Computed values

K2NiF4-type MoSr$_2$O$_4$, (0 0 1)-oriented surface, outermost layer O, subsurface Sr
functional: r2SCAN
workfunction: 1.68 eV

monoclinic CdICl (space group No. 11)
functional: r2SCAN+rVV10
volume per atom: 31.5 Å3/atom

monoclinic Ba$_6$Te$_3$SeS$_2$ (space group No. 12), N$_{S}$ center
functional: r2SCAN+rVV10 with HSE06 band edges
trap level E$_t$ − E$_v$ (0/-): 1.28 eV
trap depth E$_c$ − E$_t$ (0/-): 1.07 eV

Au$_{0.5}$Fe$_{0.5}$ (space group No. 229), random alloy
functional: r2SCAN
remark: The cell didn't keep the structure that is given, since it was strained by 21%, so its values are those of a distorted form
ΔH$_f$: 0.10 eV per atom